Simulation summary

NbW₂Mo₂ (space group Cm, no. 8), biaxially strained by +3.6% in the (001) plane
functional: DFT-r2SCAN
density of electronic states g(E) within roughly 0.2 eV on either side of the Fermi level: 0.445 states/eV per atom
energy relative to the unstrained structure: 50.87 meV atom⁻¹
average in-plane stress (tensile positive): 14.04 GPa

rock salt tin antimonide (space group Fm3̄m, no. 225)
functional: DFT-r2SCAN
remark: doubtful: the k-mesh, or the interpolation on it, may be too coarse
density of electronic states g(E) within roughly 0.2 eV on either side of the Fermi level: 0.399 states/eV per atom
mean Fermi speed: 14.20 10⁵ m/s

Co₂PF (space group R3̄m, no. 166), external pressure of 6 GPa
functional: MS2
density of electronic states g(E) within roughly 0.2 eV on either side of the Fermi level: 0.632 states/eV per atom
mean Fermi speed: 2.900 10⁵ m/s

CuSn3 (space group C2/m), at 4 GPa
functional: DFT-PBE
density of electronic states g(E) within roughly 0.2 eV on either side of the Fermi level: 0.437 states/eV per atom

SrScSn2Si2 (space group Amm2), -1.5% biaxial strain in the (001) plane, other dimensions held
functional: DFT-PBEsol
density of electronic states g(E) within roughly 0.2 eV on either side of the Fermi level: 0.437 states/eV per atom
average in-plane stress (tensile positive): -2.338 GPa

BaMn₂SnO₆ (space group P4/mmm, no. 123), external pressure of 6 GPa
functional: DFT-PBEsol
density of electronic states g(E) within roughly 0.2 eV on either side of the Fermi level: 0.258 states/eV per atom
spin polarization near the Fermi level: 58.72 %
maximum spin magnetic moment on a single atom: 2.810 μ_B

Li₃Al₂ (space group R3̄m, no. 166)
functional: DFT-PBEsol
density of electronic states g(E) within roughly 0.2 eV on either side of the Fermi level: 0.195 states/eV per atom

ZrTi₃Si₃Ge (space group Pm, no. 6)
functional: DFT-PBEsol
density of electronic states g(E) within roughly 0.2 eV on either side of the Fermi level: 0.294 states/eV per atom

GaSi₃ (space group Fm3̄m, no. 225)
functional: revPBE
remark: doubtful
density of electronic states g(E) within roughly 0.2 eV on either side of the Fermi level: 0.480 states/eV per atom
mean Fermi speed: 12.31 10⁵ m/s

Ba₂TaZrO₆ (space group P4/mmm, no. 123), external pressure of 2.5 GPa
functional: PBE+rVV10L
density of electronic states g(E) within roughly 0.2 eV on either side of the Fermi level: 0.191 states/eV per atom

BaPbV2Se6 (space group P-6m2), at 6 GPa
functional: PW91
density of electronic states g(E) within roughly 0.2 eV on either side of the Fermi level: 0.738 states/eV per atom
spin polarization near the Fermi level: 63.36 %
maximum spin magnetic moment on a single atom: 0.540 μ_B

ordered Zr₀.₅Ti₀.₅Se₂ (space group P2/m, no. 10)
functional: DFT (LDA)
density of electronic states g(E) within roughly 0.2 eV on either side of the Fermi level: 0.230 states/eV per atom

zinc germanium diarsenide (space group R3m, no. 160)
functional: DFT-r2SCAN
density of electronic states g(E) within roughly 0.2 eV on either side of the Fermi level: 0.138 states/eV per atom

MnPtNi₆ (space group P4/mmm, no. 123)
functional: DFT (LDA)
density of electronic states g(E) within roughly 0.2 eV on either side of the Fermi level: 1.603 states/eV per atom
spin polarization near the Fermi level: -31.78 %
maximum spin magnetic moment on a single atom: 2.876 μ_B

Li₂MgPb (space group Fm3̄m, no. 225)
functional: DFT-PBEsol
density of electronic states g(E) within roughly 0.2 eV on either side of the Fermi level: 0.247 states/eV per atom
mean Fermi speed: 8.490 10⁵ m/s

TaW₂ (space group Fmmm, no. 69), biaxially strained by +2.4% in the (001) plane
functional: DFT-PBEsol
density of electronic states g(E) within roughly 0.2 eV on either side of the Fermi level: 0.482 states/eV per atom
mean Fermi speed: 7.120 10⁵ m/s

aluminium antimonide (space group I4̄m2, no. 119)
functional: DFT (LDA)
density of electronic states g(E) within roughly 0.2 eV on either side of the Fermi level: 0.395 states/eV per atom
mean Fermi speed: 11.29 10⁵ m/s

ordered SnSe₀.₅Te₁.₅ (space group P3m1, no. 156)
functional: LAK
density of electronic states g(E) within roughly 0.2 eV on either side of the Fermi level: 0.477 states/eV per atom

CSi7 (space group Pm)
functional: DFT-PBEsol
density of electronic states g(E) within roughly 0.2 eV on either side of the Fermi level: 0.095 states/eV per atom
G_Hill: 64.77 GPa
Young's modulus (Voigt–Reuss–Hill average): 161.2 GPa
ν (Hill average): 0.245
hardness (Vickers, empirical estimate): 9.781 GPa
polycrystalline longitudinal sound velocity: 8.713 km s⁻¹

KCuMoN₂ (space group P4̄m2, no. 115)
functional: SCAN
density of electronic states g(E) within roughly 0.2 eV on either side of the Fermi level: 0.531 states/eV per atom

Fe₂PtNi (space group P3m1, no. 156), fixed Ru₂PtNi cell
functional: DFT-PBEsol
density of electronic states g(E) within roughly 0.2 eV on either side of the Fermi level: 1.155 states/eV per atom
mean Fermi speed: 2.604 10⁵ m/s
spin polarization near the Fermi level: -67.27 %
maximum spin magnetic moment on a single atom: 2.785 μ_B

GeVCSn (space group R3m, no. 160), external pressure of 8 GPa
functional: rev-vdW-DF2
remark: doubtful: the average over energy may be far from the value at the Fermi level itself, and can even change the other way
density of electronic states g(E) within roughly 0.2 eV on either side of the Fermi level: 0.561 states/eV per atom

ZrPtSi₄ (space group Amm2, no. 38), external pressure of 3 GPa
functional: DFT-r2SCAN
density of electronic states g(E) within roughly 0.2 eV on either side of the Fermi level: 0.423 states/eV per atom

Ba₂MnFeO₆ (space group P4/mmm, no. 123), biaxially strained by +3% in the (001) plane
functional: DFT-r2SCAN
density of electronic states g(E) within roughly 0.2 eV on either side of the Fermi level: 0.131 states/eV per atom
spin polarization near the Fermi level: 63.35 %
maximum spin magnetic moment on a single atom: 3.104 μ_B

PtAg (space group R3̄m, no. 166), fixed PtCu cell
functional: DFT-PBE
remark: doubtful
density of electronic states g(E) within roughly 0.2 eV on either side of the Fermi level: 0.371 states/eV per atom

ScNbCS (space group R3m), -0.8% uniaxial strain along [0001]
functional: DFT-PBEsol
density of electronic states g(E) within roughly 0.2 eV on either side of the Fermi level: 0.302 states/eV per atom
mean Fermi speed: 3.328 10⁵ m/s
energy relative to the unstrained structure: 0.812 meV atom⁻¹
applied uniaxial stress (σ > 0 for tension): -1.877 GPa

ordered Mo₀.₅W₀.₅O₂ (space group Cmmm, no. 65)
functional: revTPSS
density of electronic states g(E) within roughly 0.2 eV on either side of the Fermi level: 0.281 states/eV per atom

Al2CS (space group R-3m), -0.5% uniaxial strain along [1-100]
functional: DFT-PBE
density of electronic states g(E) within roughly 0.2 eV on either side of the Fermi level: 0.037 states/eV per atom
energy relative to the unstrained structure: 0.332 meV atom⁻¹
applied uniaxial stress (σ > 0 for tension): -1.666 GPa

CoRuAl₂ (space group P4/mmm, no. 123)
functional: DFT-PBE
density of electronic states g(E) within roughly 0.2 eV on either side of the Fermi level: 0.534 states/eV per atom
mean Fermi speed: 4.133 10⁵ m/s

Ru₃Pt (space group Imm2, no. 44)
functional: DFT-PBEsol
density of electronic states g(E) within roughly 0.2 eV on either side of the Fermi level: 1.068 states/eV per atom
mean Fermi speed: 3.931 10⁵ m/s

delta-zirconium(II) hydride
functional: DFT-r2SCAN
density of electronic states g(E) within roughly 0.2 eV on either side of the Fermi level: 0.443 states/eV per atom
mean Fermi speed: 2.672 10⁵ m/s

PdNi3SiGe3 (space group Pm)
functional: DFT-PBEsol
density of electronic states g(E) within roughly 0.2 eV on either side of the Fermi level: 0.308 states/eV per atom